Simulation summary

At the HSE06 ΔSCF on r²SCAN geometries level, a Ga atom (neighbours O at 1.86, 1.93, 1.94 and 2.10 Å; H at 1.74 Å; nearest metal Zn at 3.14 Å; 1.74 Å from the defect) at interstitial H (charge -1; as H on metal; nearest metals Ga at 1.7 Å, Zn at 1.8 Å, Zn at 2.1 Å, Zn at 3.3 Å and Ga at 3.7 Å) in low-density amorphous InGaZnO4 (5.53 g/cm³) (remark: not checked against measurements; a learned potential made the glass; usually not the lowest form at this charge; includes a lasting rearrangement of the glass; without the cell's charged background, about 0.2 eV higher per unit of positive charge) shows a core-level Ga 2p binding-energy shift (relative to its element's mean in the defect-free film) of -0.23 eV.